formula	symmetry	case	theory	result
Cu2Fe2La3Si4	Immm	neutral V_Fe center, calculated in a cell of 33 atoms	DFT (PBEsol)	density of states within about 0.4 eV of the Fermi energy 0.722 states/eV per atom
Au2ScY2	P4/mbm	neutral O_i center, calculated in a cell of 30 atoms	DFT (PBEsol)	density of states within about 0.4 eV of the Fermi energy 1.044 states/eV per atom
HfTe6VZr	Cm	-	r2SCAN+D3(BJ)	density of states within about 0.4 eV of the Fermi energy 0.420 states/eV per atom; spin polarization near the Fermi level 47.66 %; largest single-site spin moment (m_max) 1.872 μ_B
Au2GaY3	P4/mmm	-	HSE12+SOC	density of states within about 0.4 eV of the Fermi energy 0.393 states/eV per atom